DFT results

Q: What does RPBE give for niobium carbide (Nb4C5) [I4/m, tetragonal] (remark: doubtful: it includes the strain energy of another functional's geometry)?
A: The energy of formation is -0.1 eV/atom.

Q: What does PET-OMat-S (machine-learned potential) give for LaCu2Ni3 [P6/mmm]?
A: The energy of formation is -0.3 eV/atom.
Experiment gives it a formation enthalpy of -128.3 kJ/mol (298 K).

Q: What does SCAN give for scandium indium oxide (ScIn3O6) [Pc, monoclinic]?
A: The energy of formation is -2.3 eV/atom.

Q: What does PBE+D3(BJ) give for Bi4 Se3 Te3 [C2/m, monoclinic]?
A: The energy of formation is -0.3 eV/atom.

Task: estimate the PET-OMat-S (machine-learned potential) result for iron nickel boride (FeNi3B4) [Pm, monoclinic].
Answer: energy of formation -0.3 eV/atom

Q: What does PET-OMat-S+D3(BJ) (machine-learned potential) give for yttrium scandium nitride (YScN2) [C2/m, monoclinic]?
A: The energy of formation is -2.0 eV/atom.

Q: What does PBE+rVV10L give for Al3 As1 Ga1 P3 [Cm, monoclinic] (remark: doubtful: it includes the strain energy of another functional's geometry)?
A: The energy of formation is -0.5 eV/atom.

Q: What does r2SCAN meta-GGA give for YSc4GaN6 [P2/m] (remark: doubtful: it includes the strain energy of another functional's geometry)?
A: The energy of formation is -1.7 eV/atom.

Task: estimate the r2SCAN+rVV10 result for ScInO3 [R-3].
Answer: energy of formation -2.9 eV/atom

Q: What does WC give for As1 Ga3 N2 [Cmc2_1, orthorhombic] (remark: doubtful: it includes the strain energy of another functional's geometry)?
A: The energy of formation is -0.3 eV/atom.

Task: estimate the PET-OMat-S (machine-learned potential) result for Pd2GeSi [Pmc21].
Answer: energy of formation -0.5 eV/atom

Task: estimate the DFT (PBE) result for tungsten aluminum molybdenum nitride (W3AlMo2N6) [Cm, monoclinic].
Answer: energy of formation -0.4 eV/atom

Task: estimate the DFT (PBEsol) result for vanadium tungsten silicide (VW2Si6) [C2/m, monoclinic].
Answer: energy of formation -0.5 eV/atom

Q: What does PET-OMAD-S (machine-learned potential) give for HfSnS4 [P21]?
A: The energy of formation is -0.9 eV/atom.

Q: What does DFT-LDA give for Ge2 Si3 [C2/m, monoclinic] (remark: doubtful: it includes the strain energy of another functional's geometry)?
A: The energy of formation is 0.0 eV/atom.

Q: What does rev-vdW-DF2 give for Hf1 Se4 Te2 Ti1 Zr1 [Cm, monoclinic]?
A: The energy of formation is -1.2 eV/atom.

Task: estimate the PBE+D3(BJ) result for I1 La1 O1 [P4/nmm, tetragonal].
Answer: energy of formation -3.0 eV/atom

Task: estimate the PBE+D3(BJ) result for Hf2 S3 Se3 Ti1 [P3m1, trigonal].
Answer: energy of formation -1.4 eV/atom

Task: estimate the r2SCAN meta-GGA result for indium aluminum gallium phosphide (In2AlGaP4) [Cm, monoclinic].
Answer: energy of formation -0.5 eV/atom

Q: What does MACE-MPA-0+D3(BJ) (machine-learned potential) give for Ge3 N4 O2 Si1 [P1, triclinic]?
A: The energy of formation is -1.0 eV/atom.

Q: What does DFT (PBE) give for the Cs-Rb-Au-Sn compound Cs2Rb2Au7Sn2 [R3m, rhombohedral] (remark: doubtful: it includes the strain energy of another functional's geometry)?
A: The energy of formation is -0.3 eV/atom.

Q: What does DFT (PBEsol) give for Zn2GeSiN4 [Pc] (remark: doubtful: it includes the strain energy of another functional's geometry)?
A: The energy of formation is -0.6 eV/atom.

Task: estimate the DFT-LDA result for Nb2 O3 Pd1 S3 [Cm, monoclinic] (remark: doubtful: it includes the strain energy of another functional's geometry).
Answer: energy of formation -1.7 eV/atom

Task: estimate the r2SCAN meta-GGA result for an atomically thin sheet of hafnium zirconium selenide (HfZrSe6).
Answer: energy of formation -1.2 eV/atom

Task: estimate the PBE+SOC result for an atomically thin sheet of tantalum tungsten sulfide (Ta2WS6) (remark: doubtful: it includes the strain energy of another functional's geometry).
Answer: energy of formation -1.0 eV/atom

Task: estimate the DFT (PBE) result for Al2 As1 In2 Sb3 [Cmm2, orthorhombic] (remark: doubtful: it includes the strain energy of another functional's geometry).
Answer: energy of formation -0.2 eV/atom

Task: estimate the PET-OMat-S (machine-learned potential) result for Pb5 Se4 Te1 [R-3m, rhombohedral].
Answer: energy of formation -0.5 eV/atom

Task: estimate the MS2 result for hafnium molybdenum titanium oxide (HfMo2TiO8) [Pmmm, orthorhombic] (remark: doubtful: it includes the strain energy of another functional's geometry).
Answer: energy of formation -2.6 eV/atom

Q: What does PW91 give for C1 Ge3 Si2 [Imm2, orthorhombic] (remark: doubtful: it includes the strain energy of another functional's geometry)?
A: The energy of formation is 0.2 eV/atom.

Task: estimate the DFT (PBEsol) result for La1 O8 Si2 Ta1 [I-4m2, tetragonal].
Answer: energy of formation -3.0 eV/atom

Q: What does r2SCAN+rVV10 give for yttrium scandium aluminum nitride (YSc2AlN4) [Pmm2, orthorhombic]?
A: The energy of formation is -1.9 eV/atom.

Task: estimate the DFT (PBEsol) result for gallium aluminum arsenide (Ga2AlAs3) [Cc, monoclinic].
Answer: energy of formation -0.3 eV/atom